Simulation summary

## nevskite (bismuth monoselenide), Si atom occupying a Bi lattice site (site 2 of 3), 5.56% Si
hybrid DFT (HSE06) results
calculated energy of the lowest unoccupied state relative to the highest occupied state: 0.000 eV

## Cs₆Tl₃Ti₃Br₁₆Cl₂ (I4mm, No. 107), far pair
hybrid DFT (HSE06) results
calculated energy of the lowest unoccupied state relative to the highest occupied state: 2.663 eV
total spin magnetic moment of the cell: 3 μ_B
maximum local spin moment: 0.912 μ_B

## bromellite (beryllia), Rh atom occupying a Be lattice site, 1 in 18
MGGAC results
calculated energy of the lowest unoccupied state relative to the highest occupied state: 2.207 eV

## CsIn₃ (F222, No. 22), neutral vacancy on the Cs sublattice (16-fold site), 24-atom cell
hybrid DFT (HSE06) results
calculated energy of the lowest unoccupied state relative to the highest occupied state: 0.000 eV

## In₅GaP₃As₃ (Pm, No. 6), neutral vacancy on the P sublattice (site 1 of 3), 24-atom cell
DFT (r2SCAN) results
calculated energy of the lowest unoccupied state relative to the highest occupied state: 0.000 eV

## AuSnAs (P1, No. 1), neutral As antisite on the Au site, 36-atom cell
DFT (r2SCAN) results
calculated energy of the lowest unoccupied state relative to the highest occupied state: 0.000 eV

## Sn2Ge7Si7 (Pm)
BEEF-vdW results
calculated energy of the lowest unoccupied state relative to the highest occupied state: 0.112 eV

## SiGe (R3), neutral Ge-on-Si antisite (next to 2 Ge and 2 Si), 32-atom cell
hybrid DFT (HSE06) results
calculated energy of the lowest unoccupied state relative to the highest occupied state: 0.067 eV

## W₂MoVTe₈ (P3m1, No. 156), neutral vacancy on the W sublattice (site 1 of 2), 36-atom cell
rVV10 results
remark: doubtful: the moment doesn't fit the electron count, so bands are partly filled on this k-mesh
calculated energy of the lowest unoccupied state relative to the highest occupied state: 0.000 eV

## KYGeS₄ (P2₁, No. 4), P atom occupying a S lattice site (site 3 of 4), 1 in 16
HISS results
calculated energy of the lowest unoccupied state relative to the highest occupied state: 1.850 eV
total spin magnetic moment of the cell: 1 μ_B
maximum local spin moment: 0.394 μ_B

## SnGe7 (P-4m2), neutral Ge vacancy (site 3 of 4), 32-atom cell
hybrid DFT (HSE06) results
calculated energy of the lowest unoccupied state relative to the highest occupied state: 0.000 eV

## ordered CdSe₀.₆₂₅Te₀.₃₇₅ (Pm, No. 6), Sb atom occupying a Se lattice site (site 1 of 5), 1 in 10
N12 results
calculated energy of the lowest unoccupied state relative to the highest occupied state: 0.000 eV

## MoOCl3 (C2), N substituting for O, 1 in 6
hybrid DFT (HSE06) results
calculated energy of the lowest unoccupied state relative to the highest occupied state: 1.544 eV
total spin magnetic moment of the cell: 5 μ_B
maximum local spin moment: 0.842 μ_B

## TiSn₄S₂Se₈ (P3m1, No. 156), Cl atom occupying a S lattice site (site 2 of 2), 1 in 6
DFT-LDA results
calculated energy of the lowest unoccupied state relative to the highest occupied state: 0.000 eV

## alpha-germanium monotelluride (R3m, No. 160), Fe atom occupying a Ge lattice site, 6.25% Fe
DFT (PBEsol) results
calculated energy of the lowest unoccupied state relative to the highest occupied state: 0.000 eV

## indium vanadate (Pnc2, No. 30), neutral vacancy on the vanadium sublattice, 24-atom cell
hybrid DFT (HSE06) results
calculated energy of the lowest unoccupied state relative to the highest occupied state: 0.671 eV
total spin magnetic moment of the cell: 5 μ_B
maximum local spin moment: 0.775 μ_B

## Hf₂Zr₂TiSe₁₀ (P3m1, No. 156), neutral interstitial O, 45-atom cell
r2SCAN+rVV10 results
calculated energy of the lowest unoccupied state relative to the highest occupied state: 0.172 eV

## Hg₃SSe₂ (Cc, No. 9), Zn atom occupying a Hg lattice site (site 3 of 3), 1 in 18
hybrid DFT (HSE06) results
calculated energy of the lowest unoccupied state relative to the highest occupied state: 0.108 eV

## B20 CoSi (P213), Al substituting for Co, 3.12% Al
DFT (r2SCAN) results
calculated energy of the lowest unoccupied state relative to the highest occupied state: 0.000 eV

## W3MoS5Te3 (Pm), neutral Te vacancy (site 2 of 3), 24-atom cell
DFT-LDA results
calculated energy of the lowest unoccupied state relative to the highest occupied state: 0.000 eV

## Sn₂Ge₃SSe₄ (Cm, No. 8), neutral vacancy on the Ge sublattice (site 2 of 3), 30-atom cell
hybrid DFT (HSE06) results
calculated energy of the lowest unoccupied state relative to the highest occupied state: 0.000 eV

## hexagonal WSi2 (P6222), Sb substituting for Si, 1 in 18
hybrid DFT (HSE06) results
calculated energy of the lowest unoccupied state relative to the highest occupied state: 0.000 eV

## SrCu₂B₂O₆ (I4/mcm, No. 140), neutral O interstitial, 44-atom cell
DFT (PBEsol) results
remark: not the ground state; doubtful: the moment doesn't fit the electron count, so bands are partly filled on this k-mesh
calculated energy of the lowest unoccupied state relative to the highest occupied state: 0.000 eV

## MgZn₃S₂Se₂ (P3m1, No. 156), As atom occupying a S lattice site (site 2 of 4), 1 in 12
hybrid DFT (HSE06) results
calculated energy of the lowest unoccupied state relative to the highest occupied state: 0.000 eV